First-principles data

* the reaction CH2NH* → CH2N* + H* on Si-terminated TaSi2(10-12): r2SCAN+rVV10//rev-vdW-DF2 (remark: the same calculation in rev-vdW-DF2 missed its lab check; the surface itself rearranges) E$_{TS}$ − E$_{IS}$, with the adsorbed reactant as initial state 0.98 eV, E$_{TS}$ relative to the gas-phase reactant -1.25 eV
* one He atom on unsupported pristine monolayer WS$_{2}$ in the 1H phase: transition-state theory on r2SCAN+rVV10 (remark: not checked against measurements; rough, by a factor of ten or more; no tunnelling) common logarithm of the passage rate in s⁻¹ through one opening from gas at 1 bar and 25 °C -94.4, log10 of the permeation rate prefactor (s⁻¹ per pore, from the gas phase at 1 bar, 25 °C) 5.4, common logarithm of the passage rate in s⁻¹ through one opening from gas at 1 bar and 400 °C -38.1, log10 of the permeation rate prefactor (s⁻¹ per pore, from the gas phase at 1 bar, 400 °C) 6.0
* Si vacancy close to the interface of a Si$_{0.5}$Ge$_{0.5}$ epilayer pseudomorphically strained to Si(001), 2.0 Å into the Si from interface 1, at a site bonded to 4 Si, Fermi level at the VBM of Si0.5Ge0.5, against Si: HSE06 hybrid DFT (remark: one site in one model; not checked against measurements) E^f (q = -2) 4.60 eV
* F-terminated bixbyite In$_{2}$O$_{3}$(111) (3.4 F nm⁻²), ligand transfer F* + Hhfac → hfac* + HF, which hands hfac to a top In atom (originally bonded to 3 O and 3 F), 1.78 nm² cell: HSE06-D3(BJ)//r2SCAN+rVV10 (remark: not checked against measurements; the ligand ends on another atom) energy change of reaction, separated reactants to products after desorption -0.43 eV
* reactant complex (RC) for the ligand-exchange reaction Nb(CH$_{3}$)$_{3}$Cl$_{2}$ + AlH$_{3}$ → NbH(CH$_{3}$)$_{3}$Cl + AlH$_{2}$Cl in the gas phase, singlet: ωB97M-V//ωB97X-D3(BJ) (remark: not checked against measurements) relative enthalpy at 298 K (vs. separated reactants) -66.1 kJ mol⁻¹
* Al$_{2}$Ca (Fd$\bar{3}$m, No. 227), stoichiometric crystal: RPBE + transition-state theory with r2SCAN vibrations (remark: the same calculation in r2SCAN missed its lab check on diffusion in compounds; a lower path may exist) diffusion activation energy Q of Ca for net transport, not tracer diffusion, at 300 °C 1.93 eV, log₁₀ of the Ca diffusivity for net mass transport (not the tracer diffusivity) in cm²/s at 100 °C -28.1, log₁₀ of the Ca diffusivity for net mass transport (not the tracer diffusivity) in cm²/s at 300 °C -19.0, log₁₀ of the Ca diffusivity for net mass transport (not the tracer diffusivity) in cm²/s at 400 °C -16.5
* gas-phase reaction CH3N(CH3)CHCHN(CH3)CH3 → CH3N(CH3)CCH + HN(CH3)2: optB88-vdW//PBE0-D3(BJ) (remark: not checked against measurements) heat of reaction, ΔH, at 298 K 163.9 kJ mol⁻¹
* pristine RuAl (110) facet, C atom (in C12H13Ru; bonded to H and 2 C, and to Ru of the surface; one of 2 alike) of reacted (benzene)(1,3-cyclohexadiene)ruthenium (split into C12H13Ru (on Al and Ru) and H (on Ru)), coverage 1.00 per nm²: PBEsol ΔSCF on r2SCAN+rVV10 geometries (remark: not checked against measurements; other products may be lower) core-level C 1s binding-energy shift (relative to C bonded to H, 2 C and Ru in gaseous Ru(C6H6)(chd), 1.42, 1.42 and 2.21 Å from its heavy neighbours, after adding the adsorbate-free surface's work function) -1.30 eV
* gas-phase EI fragmentation SiF$_{3}$Br + e⁻ → [SiF$_{2}$Br]⁺ + F + 2e⁻: B2GP-PLYP-D3(BJ)//ωB97X-D3(BJ) (remark: not checked against measurements) thermodynamic threshold (T = 0 K) 15.12 eV
* otherwise H-covered Si(001)-2×1, reaction GeH3Cl(g) → GeH3* + Cl* (dissociative adsorption) at the two atoms of one dimer (bare Si and bare Si), 2.36 nm² cell: transition-state theory on RPBE//r2SCAN+rVV10 (remark: r2SCAN+rVV10 missed its lab check on barriers) base-10 logarithm of the forward reaction rate (s⁻¹ per vacant site) for the gaseous reactant at 1 Torr and 400 °C 0.6, base-10 logarithm of the forward reaction rate (s⁻¹ per vacant site) for the gaseous reactant at 1 Torr and 600 °C 0.9, base-10 logarithm of the forward reaction rate (s⁻¹ per vacant site) for the gaseous reactant at 1 Torr and 800 °C 1.2, base-10 logarithm of the forward reaction rate (s⁻¹ per vacant site) for the gaseous reactant at 1 Torr and 1000 °C 1.4
* isolated neutral I–Os atom pair, lowest electronic state found, relative to the separate atoms: scalar-relativistic CCSD(T) (remark: not checked against measurements) two-body interaction energy at 0.5 Å separation 4306.0 eV, two-body interaction energy at 0.6 Å separation 2393.0 eV, two-body interaction energy at 0.7 Å separation 1382.5 eV, two-body interaction energy at 0.8 Å separation 822.6 eV, two-body interaction energy at 0.9 Å separation 510.5 eV, two-body interaction energy at 1 Å separation 325.9 eV
* substitutional ruthenium on an tantalum site in a-Ir$_{45}$Ta$_{55}$, mean over sites: r2SCAN meta-GGA (remark: not checked against measurements; a learned potential made the glass; only 2 sites gave a value) E$_{sub}$ with μ_Ru and μ_Ta set to the bulk elements -0.20 eV
* low quartz (O$_{2}$Si), complex of an As-on-Si substitution and a Si-site vacancy, charge 0, spin 1/2, about C1 symmetry, nucleus: O with 1 O at 1.33 Å and 1 Si at 1.69 Å, part of the defect, 1.33 Å from the atom with the most spin: HSE06 hybrid DFT isotropic part of the ¹⁷O hyperfine tensor -25.4 MHz, anisotropic part b of the ¹⁷O hyperfine interaction (A∥ = a$_{iso}$ + 2b) -49.3 MHz, eQV_zz/h at the ¹⁷O nucleus -12.9 MHz, asymmetry of the EFG tensor 0.23, net unpaired spin inside the atomic Voronoi polyhedron 0.259 electrons, atomic s spin population ρ$_{s}$ (PAW sphere) 0.004 electrons
* pristine (001) facet of C54-type TiSi$_{2}$, surface Ti atom (bonded to 10 Si, and to Ru of the adsorbate; 2.1 Å below the adsorbate-free surface's top heavy atom) beside reacted RuO4 (split into O3Ru (on Si and Ti) and O (on Si and Ti)), coverage 0.64 per nm²: RPBE ΔSCF on r2SCAN+rVV10 geometries (remark: its lab check passed, but had no case like this; the thin slab distorts; the surface is metastable, as it has a lower form; other products may be lower) ΔBE(Ti 2p3/2) vs. the substrate peak 0.32 eV
* the reaction SiCl2SiCl3* → SiCl3* + SiCl2* on Sc/Si-terminated ScSi(010) (axes c < a < b): rev-vdW-DF2 (remark: not checked against measurements; a bond is so stretched that an adsorbate may be little more than its pieces; the program warned about an electronic state) reaction energy with each species adsorbed separately -1.05 eV
* GaInO$_{4}$Zn (P2/m, No. 10), complex of a Si-on-Ga substitution and a Zn-site vacancy, Ga and Zn ordered in rows, charge -1, C1 symmetry, local vibrational mode: the highest of 4, mainly a stretch of O-Si: PBEsol at r2SCAN's lattice (remark: its lab check passed, but had no case like this) mode frequency (harmonic) 923 cm⁻¹
* amorphous Al2O3 with 7.2 F per nm², ligand transfer F* + Hacac → acac* + HF, which hands acac to a top Al atom (originally bonded to 2 O and 2 F), 1.11 nm² cell: HSE06-D3(BJ)//r2SCAN+rVV10 (remark: r2SCAN+rVV10 missed its lab check on barriers; a higher saddle may lie on the way; one patch of a glass that a learned potential made; the barrier may be largely the molecule's release from another site; the surface is metastable, as it has a lower form) intrinsic activation energy (relative to the adsorbed reactant) 1.34 eV, transition-state energy relative to the separated reactants -0.37 eV, backward barrier from the adsorbed product state 0.08 eV
* AlN(10-10), with one NH2 on each top Al and one H on each top N, reaction N-AlCl2* + NH3 → N-AlCl(NH2)* + HCl (co-reactant's ligand exchange; following N-H* + AlCl3 → N-AlCl2* + HCl; the grafted Al is bonded to one N and two NH2 of the surface), 0.93 nm² cell: transition-state theory on ωB97M-V//r2SCAN+rVV10 (remark: r2SCAN+rVV10 missed its lab check on barriers; a higher saddle may lie on the way; the products lie above the transition state) log10 of the rate constant in s⁻¹ from the adsorbed state at 300 °C 3.9, log10 of the rate constant in s⁻¹ from the adsorbed state at 400 °C 5.1
* (Zn, Mo) co-doped layered hexagonal AlN with 6.25% Zn and 2.08% Mo on the cation sites, layers held flat, stress-free, one quasi-random Al44Zn3MoN48 cell: r2SCAN+rVV10 cell volume per cation 19.74 Å3, c/a lattice parameter ratio 1.271
* COOH(a) → CO$_{2}$(a) + H(a) on the Mo(111) facet: harmonic transition-state theory on rev-vdW-DF2 (remark: this method missed its lab check on barriers) decadic logarithm of the forward rate coefficient in s⁻¹ at 200 °C 9.7, decadic logarithm of the forward rate coefficient in s⁻¹ at 300 °C 10.3, decadic logarithm of the forward rate coefficient in s⁻¹ at 400 °C 10.7, log10 of the backward rate constant in site⁻¹ s⁻¹ at 300 °C and unit coverages -0.1
* Si-doped monoclinic HfO$_{2}$ (P21/c) with 6.25% of cation sites substituted, clamped to the polar phase's (001) plane at 0% biaxial strain, in its own lowest orientation, one quasi-random Hf30Si2O64 cell: DFT-LDA (remark: not checked against measurements) shortest edge length of the pseudo-cubic unit cell 4.948 Å, intermediate-length cell edge in the pseudocubic setting 5.124 Å, longest pseudocubic lattice constant 5.207 Å
* LuGa3 (Pm-3m), (110) top surface, current along [001], single crystal with fully diffuse surfaces: r2SCAN + a Boltzmann size-effect model (remark: not checked against measurements; its bulk resistivity comes from a calculation that missed its lab check) ρ$_{film}$ (5 nm, 295 K) 22.5 μΩ-cm, ρ$_{film}$ (10 nm, 295 K) 17.5 μΩ-cm, ρ$_{film}$ (20 nm, 295 K) 14.9 μΩ-cm
* wurtzite Al0.75Sc0.25N with Gd on 8.33% of the cation sites, stress-free, one quasi-random Al32Sc12Gd4N48 cell, lowest unconstrained path found for polarization reversal in 48 formula units: HSE06 on r2SCAN+rVV10 geometries (remark: 4f levels left out) calculated bandgap energy (at the transition state) 3.89 eV
* clean platinum (111) surface, reaction butanal → C4H7O* + H* (by C-H scission), 1.07 nm² cell: optB88-vdW//r2SCAN+rVV10 (remark: r2SCAN+rVV10 missed its lab check on barriers; its electronic state is in doubt) E$_{a}$ from the adsorbed state 0.15 eV, transition-state energy relative to the separated reactants -0.54 eV
* wurtzite Al$_{0.75}$Sc$_{0.25}$N:Zn (12.5% of cation sites) with compensating N vacancies (4.17% of N sites), stress-free, one quasi-random Al30Sc12Zn6N46 cell: r2SCAN+rVV10 average Born effective charge of N perpendicular to the c axis -2.69 e, average Born effective charge of N, ∥ c -2.90 e
* NbSi2 (P6222), randomly placed Si vacancies, 12.2 per 100 lattice sites, or 18% of the Si sites, atoms at rest, averaged over directions: LDA + Kubo-Greenwood on PBEsol geometries (remark: not checked against measurements; many defects may have changed form on relaxing; not fully relaxed) residual resistivity ρ$_{0}$ 193 μΩ-cm, residual resistivity per unit defect concentration 16 μΩ cm per % of sites
* anatase TiO2 with 2 Al for Ti and 1 O vacancy in 24 formula units, lowest arrangement found, stress-free, space group P2/m: GGA-PBEsol (remark: not checked against measurements) calculated bandgap energy 2.27 eV
* gaseous Ti(NEtMe)3⁻, triplet, anion of: tris(ethylmethylamido)titanium: ωB97M-V//ωB97X-D3(BJ) (remark: the singlet is spin-contaminated, so the true gap is probably about twice this) singlet–triplet electronic energy gap (E$_{S}$ − E$_{T}$) 0.20 eV
* wurtzite GaN (P6$_{3}$mc, No. 186), Ca-on-Ga substitution, in its lowest form at each charge: DD-r2SCAN (remark: not checked against measurements) relaxation volume in charge state 0 11.3 Å3, slope of the defect formation energy versus biaxial strain in the (001) plane (tensile positive) for charge state 0 -253 meV/%, strain sensitivity of the defect formation energy under [100] uniaxial tensile stress, signed minimum over orientations (q = 0) -87 meV/%, strain derivative of the defect formation energy for uniaxial stress along [100] (tensile strain positive), charge state 0, maximum over defect orientations -84 meV/%
* Al (Fm-3m), cleavage through a sheet of P on Al sites in the (111) plane, 3.63 P per nm² or 1 per 4 primitive cells of the plane, neutral cell, cut between atomic planes 2.30 Å apart: RPBE on rescaled r2SCAN geometries (remark: the same calculation in r2SCAN missed its lab check) E$_{seg}$ per P atom (bulk → relaxed cleavage surface, negative values weaken cohesion) -0.84 eV, relative change in relaxed work of separation with respect to the pure crystal -31.2 %
* solid Ti(C5Me5)(C6H13N2)(Me)2 (C6H13N2 has SMILES CCN=C(C)[N-]CC), molecular crystal, space group P212121, 4 formula units per primitive cell, hypothetical packing copied from the Hf analogue: rev-vdW-DF2 Ti-N bond length (avg.) 2.142 Å, Ti-C bond length (avg.) 2.322 Å, shortest H···H contact between neighboring molecules 2.17 Å, shortest intermolecular d(C···H) 2.81 Å, shortest C···C contact between neighboring molecules 3.65 Å
* cluster of 6 Ru atoms on the bare TiN(100) surface, unreacted with the surface: r2SCAN+rVV10 (remark: this method missed its lab check) energy of the heaped or upright form less the flat-lying form -0.36 eV